Mg4SiGeSe8 in F-43m | hybrid DFT (HSE06) | electron effective mass m*: 0.09 m_0
La2PtPd5 in Pbam, neutral lanthanum-on-palladium antisite defect (site 3 of 3), relative to the pure elements, supercell of 32 atoms | r²SCAN+SOC (remark: doubtful: it includes the strain energy of another functional's geometry) | defect formation energy: 0.87 eV
BaSrHfZrO6 in P21, Sc substituting for Ba, 1 in 4 | DFT (r2SCAN) | net spin magnetic moment per cell: 0.999 μ_B | max. atomic spin moment ms: 0.485 μ_B
Ir2NiGe4 in C2/m | DFT-PBEsol | elastic Debye temperature θD: 294.8 K
ZrMoO4 in Cmmm, (100) facet, 10.0 Å thick film | DFT-PBEsol | magnetic moment: 0.33 μB per atom
Co2AgCu in R-3m | PET-OMat-S (machine-learned potential) | K0: 143 GPa
WC-type MoC | DFT-PBEsol | mean density of states in a window of roughly ±0.4 eV centred on EF: 0.224 states/eV per atom | G_VRH: 262.8 GPa | E_Hill: 638.7 GPa | elastic stiffness coefficient c11: 665.0 GPa | elastic stiffness coefficient c12: 217.6 GPa | elastic stiffness coefficient c13: 178.8 GPa
AgCuZn2 in I-4m2, (100) facet, 5.6 Å thick film | hybrid DFT (HSE06) (remark: doubtful: it includes the strain energy of another functional's geometry) | surface energy σ: 1.09 J/m^2